DFT results

## fluorinated bixbyite Y₂O₃(111) at 9.3 F/nm², etch step *YF3 + HF(g) → *YF3-F + H (on 1 O), where F is shared with Y (HF splitting its H-F bond), lateral cell size: 1.94 nm²
RPBE//r2SCAN+rVV10 results
remark: not checked against measurements; an adsorbed atom ends beneath the surface; the surface has many forms, and lower ones may exist
E_product,min − E_reactants for the same dissociation, product bonding not necessarily as written: -0.17 eV

## bare GaN(10-10), etch step Cl2(g) → Cl (on 1 Ga and 1 N) + Cl (on 1 Ga) (Cl2 breaking its Cl-Cl bond), 0.99 nm² cell
RPBE//r2SCAN+rVV10 results
remark: not checked against measurements
E(lowest product found) − E(separated reactants) for the same dissociation (product bonding may differ from the equation): -2.27 eV

## clean In₀.₅Ga₀.₅As(110) slab, etch step *InCl2 + Cl2(g) → *InCl2-Cl + Cl (on 1 As and 1 In), where Cl is shared with In (Cl2 splitting its Cl-Cl bond; once the site has reacted with 2 Cl2), in-plane supercell area: 1.46 nm2
rev-vdW-DF2//r2SCAN+rVV10 results
remark: not checked against measurements; the alloy is an ordered stand-in
E(lowest product found) − E(separated reactants) for the same dissociation (product bonding may differ from the equation): -2.51 eV